DFT results

| Compound | Case | Theory | Remark | Result |
|---|---|---|---|---|
| HfCl4 adsorbed on amorphous InGaZnO4 with 6.9 OH per nm² | coverage 0.86 per nm², intact | r²SCAN+rVV10 | one small patch, and a learned potential made the glass; the surface is metastable, as it has a lower form; a bond of the surface opens | shortest bond from adsorbate Hf to surface O 2.00 Å; shortest hydrogen bond (O-H···Cl, from the surface's H to the acceptor) 2.02 Å; largest change in Hf-Cl bond length on adsorption 0.242 Å |
| amorphous Si<sub>3</sub>N<sub>4</sub> surface with 4.3 NH<sub>2</sub> nm⁻² and 4.3 NH nm⁻² | tetrakis(dimethylamido)hafnium adsorbed on a full inhibitor layer of dichlorodimethylsilane (bound by SiMe2Cl2 + H* → SiC2H6Cl* + HCl; 2.6 per nm²), less one molecule per cell,, 1.16 nm² cell, gas at 10 Pa | transition-state theory on r²SCAN+rVV10 | not checked against measurements; one patch of a glass that a learned potential made; the slab has a lower form; with estimated vibrations | log10 of the equilibrium fractional coverage by the intact molecule, ignoring reactions (250 °C) -7.5 |